First-principles data

| compound | symmetry | theory | result |
|---|---|---|---|
| Ag2ZnBr2I2 | P1 | GFN1-xTB (tight binding) | transverse speed of sound in a polycrystal 1.130 km/s; elastic Debye temperature 116.2 K |
| Pb2SnTi3O9 | Cmmm | MACE-MPA-0 (machine-learned potential) | volume 12.5 Å³/atom |